Calculated properties

Within MACE-MPA-0 (machine-learned potential), the neutral Hf vacancy in ZrSi2-type hafnium disilicide (30-atom cell, Hf-rich growth conditions) is found to have a defect formation energy of 3.66 eV.

Within LDA, the neutral O vacancy (4-fold site) in hexagonal lanthanum oxide (30-atom cell, La-rich growth conditions) (remark: doubtful: it includes the strain energy of another functional's geometry) is found to have a defect formation energy of 0.85 eV.

Within PET-OMat-S (machine-learned potential), a neutral Ni vacancy in CoNiSi4 (P4/mmm) (24-atom cell, from the pure elements) is found to have a defect formation energy of 2.67 eV.

Within SevenNet-l3i5 (machine-learned potential), a neutral Ge vacancy (site 2 of 4) in Sn3SiGe4 (P3m1) (32-atom cell, from the pure elements) is found to have a defect formation energy of 0.78 eV.

Neutral H in an interstitial position in Ti2HfCN2 (#139) (30-site supercell, all Δμ = 0 relative to the elemental phases) was studied in PET-MAD-S 1.6 (machine-learned potential), where its defect formation energy equals 1.60 eV.

Within PBE+D3(BJ), a neutral S-on-Sn antisite in Janus SnSSe (P3m1) (under +0.8% of biaxial strain in the (0001) plane, 27-atom cell, from the pure elements) is found to have a defect formation energy of 2.30 eV.

Neutral Sb on the As site in BAlAsSb (#25) (32-site supercell, all Δμ = 0 relative to the elemental phases) was studied in PBEsol, where its defect formation energy equals 0.55 eV.

Within PBEsol, neutral Cu in an interstitial position in Mg3Se2Te (#164) (54-site supercell, all Δμ = 0 relative to the elemental phases) (remark: doubtful) is found to have a defect formation energy of 0.98 eV.

Within r2SCAN, a neutral Ru vacancy in hcp Ru (P63/mmc) (36-atom cell, from the pure elements) (remark: doubtful: it includes the strain energy of another functional's geometry) is found to have a defect formation energy of 2.69 eV.

Within vdW-DF-C09, a neutral Mg-on-Zn antisite in MgCd2ZnO4 (Pm) (32-atom cell, from the pure elements) (remark: doubtful: it includes the strain energy of another functional's geometry) is found to have a defect formation energy of -2.44 eV.

Within r2SCAN+rVV10, the neutral S vacancy (next to 3 Cd and 1 Zn) in Cd2HgZn2S5 (#160) (30-site supercell, all Δμ = 0 relative to the elemental phases) (remark: doubtful: it includes the strain energy of another functional's geometry) is found to have a defect formation energy of 3.02 eV.

A neutral Ge-on-Si antisite (next to 3 C and 1 Ge) in Si3CGe2 (P3m1) (24-atom cell, from the pure elements) was studied in LDA, where its defect formation energy equals 0.04 eV.

Within PBE, neutral In on the As site in In2PAs (#115) (32-site supercell, all Δμ = 0 relative to the elemental phases) is found to have a defect formation energy of 2.14 eV.

The neutral O vacancy (4-fold site) in LuNbO4 (lutetium niobate) (#13) (24-site supercell, all Δμ = 0 relative to the elemental phases) was studied in r2SCAN, where its defect formation energy equals 6.07 eV.

Within PBE, the neutral O vacancy (3-fold site) in HfO2 (hafnium oxide) (#29) (24-atom cell, O-rich growth conditions) is found to have a defect formation energy of 6.29 eV.

Neutral O in an interstitial position in Sc2AlN3 (#11) (24-site supercell, all Δμ = 0 relative to the elemental phases) was studied in MACE-MPA-0 (machine-learned potential), where its defect formation energy equals -1.41 eV.

The neutral Ge vacancy in GeSi2C2Sn (#156) (24-site supercell, all Δμ = 0 relative to the elemental phases) was studied in PBEsol (remark: doubtful), where its defect formation energy equals 0.76 eV.

A neutral Si vacancy (site 12 of 15) in GeSi15 (Cm) (48-atom cell, Si-rich) was studied in MACE-MPA-0 (machine-learned potential), where its defect formation energy equals 2.18 eV.

Within LDA, neutral Ge on the Se site (site 7 of 7) in GeBi3SbSe7 (#156) (36-site supercell, all Δμ = 0 relative to the elemental phases) (remark: doubtful: it includes the strain energy of another functional's geometry) is found to have a defect formation energy of 2.05 eV.

The neutral N vacancy in GeSi2N4 (#122) (28-site supercell, all Δμ = 0 relative to the elemental phases) was studied in LDA (remark: doubtful: it includes the strain energy of another functional's geometry), where its defect formation energy equals 4.97 eV.

Within PBE+D3(BJ), the neutral Ta vacancy in TaMoS4 (#187) (24-site supercell, all Δμ = 0 relative to the elemental phases) is found to have a defect formation energy of 5.55 eV.

Within PBE+D4, neutral O in an interstitial position in t-tellurium (27-site supercell, all Δμ = 0 relative to the elemental phases) (remark: doubtful: it includes the strain energy of another functional's geometry) is found to have a defect formation energy of -0.26 eV.

Within SevenNet-l3i5 (machine-learned potential), a neutral F vacancy (2-fold site) in MgF2 (Imma) (24-atom cell, F-rich) is found to have a defect formation energy of 6.47 eV.

Within PBEsol, the neutral Ti vacancy in TiS2 (titanium disulfide) (#141) (24-atom cell, S-rich growth conditions) is found to have a defect formation energy of 3.28 eV.

The neutral Mo vacancy (next to 6 Te) in Mo2STe3 (#156) (24-site supercell, all Δμ = 0 relative to the elemental phases) was studied in rev-vdW-DF2, where its defect formation energy equals 2.83 eV.

Within PET-MAD-S 1.6 (machine-learned potential), the neutral Ag vacancy (7-fold site) in BaAg4Sb2 (#166) (28-site supercell, all Δμ = 0 relative to the elemental phases) is found to have a defect formation energy of 0.40 eV.

The neutral In vacancy in InBPAs (#156) (36-site supercell, all Δμ = 0 relative to the elemental phases) was studied in PBE (remark: doubtful: it includes the strain energy of another functional's geometry), where its defect formation energy equals -0.30 eV.

Within PET-OMat-S (machine-learned potential), the neutral S vacancy in Cd4Se3S (#215) (32-site supercell, all Δμ = 0 relative to the elemental phases) is found to have a defect formation energy of 2.64 eV.

The neutral Ge vacancy in GeC (germanium carbide) (#187) (36-atom cell, Ge-rich growth conditions) was studied in PET-OMat-S (machine-learned potential), where its defect formation energy equals 3.46 eV.

Within LDA, the neutral Te vacancy in Zr2S3Te (#156) (24-site supercell, all Δμ = 0 relative to the elemental phases) (remark: doubtful: it includes the strain energy of another functional's geometry) is found to have a defect formation energy of 1.09 eV.

A neutral Mo vacancy in TaWMoN3 (P3m1) (24-atom cell, from the pure elements) was studied in PBE (remark: doubtful: it includes the strain energy of another functional's geometry), where its defect formation energy equals -1.29 eV.

The neutral Si vacancy in SnSiO4 (#113) (24-site supercell, all Δμ = 0 relative to the elemental phases) was studied in PBE (remark: doubtful: it includes the strain energy of another functional's geometry), where its defect formation energy equals 12.77 eV.